Computed values

SiOCH model surface of methylated a-SiO2 (2.8 Si-CH3/nm², 1.4 OH/nm²), reaction C3H9Si* + H2 → C3H10Si + H* at a full inhibitor layer of (dimethylamino)trimethylsilane (bound by SiMe3(NMe2) + H* → SiC3H9* + C2H7N; 0.7 per nm²), A = 1.45 nm², P = 10 Pa; transition-state theory on optB88-vdW//r2SCAN+rVV10 (remark: r2SCAN+rVV10 missed its lab check on layers' densities and losses; one patch of a glass that a learned potential made; the slab may have a lower form); Arrhenius parameter Ea for the rate constant from the adsorbed state at 250 °C: 2.56 eV; log10 of the forward rate constant from the adsorbed state (s⁻¹) at 250 °C: -15.8; log10 of the backward rate constant (s⁻¹) at 250 °C: -3.1; Arrhenius activation energy of the gaseous product's desorption step, 250 °C: 0.52 eV; log10 of the desorption rate constant of the gaseous product in s⁻¹ at 250 °C: 10.7; log10 γ (γ = reaction probability per collision) at 250 °C: -27.4
Si–Ge bond cleavage in Si(GeH3)2F-GeH3 (a cluster model of SiGe) by HF2⁻ in aqueous solution, explicit solvation by 3 further H2O, 1 mol dm⁻³ etchant, by an associative mechanism; ωB97M-V/C-PCM//B3LYP-D4 (remark: this method missed its lab check; rough, as its top isn't a saddle; ωB97M-V's barriers for Ge and SiGe are far above those from measured etch rates); Δ‡G at 25 °C (greatest increase from the reactants or any preceding local minimum): 57.1 kJ/mol; log10 of the pseudo-first-order Eyring rate constant per bond in s⁻¹ at 25 °C and 1 mol/L etchant: 2.8
melt-quenched amorphous InGaZnO4 (quench rate 3 K/ps), H on metal at an O vacancy holding one H (charge +1); r²SCAN (remark: such values missed their lab check, which had only other elements; a learned potential made the glass; some sites include a lasting rearrangement of the glass); absolute ²H quadrupole coupling constant C_Q, averaged over 21 sites: 0.057 MHz; ²H C_Q magnitude (min. of 21 sites): 0.028 MHz; highest absolute value of C_Q(²H) across 21 sites: 0.100 MHz; 1σ variation over 21 sites in the unsigned ²H NMR quadrupolar coupling C_Q: 0.018 MHz; size of the quadrupole coupling C_Q of ²H (mean over the 5 sites where it's bonded to 1 Ga and 1 Zn): 0.072 MHz; size of the quadrupole coupling C_Q of ²H (mean over the 3 sites where it's bonded to 2 In): 0.056 MHz
the reaction AlI3* → AlI2* + I* on Mo(111); optB88-vdW//rev-vdW-DF2 (remark: this method puts whole depositions too far uphill); energy of reaction with all species adsorbed separately: -0.61 eV
H-covered Si(110), reaction SiH3CH3(g) + H* → SiH2CH3* + H2(g) (exchange with a surface group; the molecule's Si atom gives one of its own H atoms to the leaving group, and takes the surface's) at a surface Si atom, 1.25 nm² cell; HSE06-D3(BJ)//r2SCAN+rVV10 with a CCSD(T) cluster correction (remark: not checked against measurements); adsorption energy prior to reaction (negative values indicate binding): -0.24 eV; reaction energy from separated reactants to separated products: -0.04 eV; reaction energy from isolated reactants to adsorbed products (before desorption): -0.08 eV; desorption energy of the gas-phase product: 0.04 eV
gas-phase DEA reaction CHF2CF2CH2F + e⁻ → CHF2CF2CHF + H⁻, parent molecule: 1,1,2,2,3-pentafluoropropane; PBE0-D3(BJ)//ωB97X-D3(BJ) (remark: not checked against measurements); thermochemical onset at 0 K: 3.52 eV
HfO2 in Pca21, C on O's site next to Mg on Hf's site, in its lowest form at each charge; DD-r2SCAN (remark: not checked against measurements); relaxation volume in charge state +2 with the Fermi level at the valence band maximum: 3.8 Å3; relaxation volume in charge state +2 with the Fermi level at the conduction band minimum: 7.4 Å3; dE_f/dε_∥ ((001) biaxial strain, tension positive, charge state +2, EF = E_VBM): -60 meV/%; formation energy change per unit tensile strain under [100] uniaxial stress, q = +2, EF at the valence band maximum: -24 meV/%
cleavage of the Ti–O bond of the titanium silicate cluster model Ti(OH)3-OSi(OH)3 by OH⁻ in water, with 3 extra water molecules treated explicitly, 1 mol L⁻¹ etchant, via hydrolysis; ωB97M-V/C-PCM//B3LYP-D4 (remark: this method missed its lab check; the vibrations don't confirm a saddle; includes the metal's uptake of water; the metal may hold too few waters; forms with a further bridge, which can be much lower, were left out); ΔG‡ (Ti–O cleavage, 25 °C, vs. separated reactants): -23.0 kJ/mol
Ru(0001) (clean surface), reaction HfCp(NMe2)3 → Hf(C5H5)(NMe2)2* + NMe2* (HfCp(NMe2)3 = (cyclopentadienyl)tris(dimethylamido)hafnium) at a full inhibitor layer of 3-hexyne (bound by hexyne → C6H9* + ½ H2; 3.2 per nm²), A = 1.57 nm², P = 10 Pa; transition-state theory on rev-vdW-DF2//r2SCAN+rVV10 (remark: not checked against measurements; from a constrained structure, not a true saddle; the final products' energy is unknown; the inhibitors move aside, over an unknown barrier; with estimated vibrations); log10(r_net / s⁻¹) per site at 150 °C, competing reactions neglected: -42.6; log10(r_net / s⁻¹) per site at 250 °C, competing reactions neglected: -35.8; log10(r_net / s⁻¹) per site at 350 °C, competing reactions neglected: -31.1
cyclo[CH2CH2CHCHCH] adsorbed on Si-terminated C49-TiSi2(021) (axes a < c < b); r2SCAN+rVV10//rev-vdW-DF2 (remark: the same calculation in rev-vdW-DF2 missed its lab check); formation energy w.r.t. CH4(g) + H2(g): 4.89 eV
monoclinic ZrO2, cadmium on the zirconium site (Cd(Zr)), minimum-energy configuration at every charge state; HSE06 (remark: not checked against measurements); P_min (q = 0), lowest principal value of the elastic dipole tensor Pij (P > 0 for expansion): 3.3 eV; intermediate eigenvalue of the elastic dipole tensor in charge state 0 (positive for lattice expansion): 10.8 eV; maximum eigenvalue of the elastic dipole tensor Pij for q = 0 (positive = expansive): 13.9 eV
the reaction Ti(CH3CH(CH3)O)4* → Ti(CH3CH(CH3)O)3* + CH3CH(CH3)O* on Al-terminated Al3Ti(110); rev-vdW-DF2; stretched Ti-O bond length in the TS geometry (bond breaking): 2.98 Å; imaginary frequency of the transition state (magnitude, rigid slab): 153 cm⁻¹; Bader charge on the adsorbate in the transition state (net): -2.11 e; ZPE correction to the forward barrier: -0.04 eV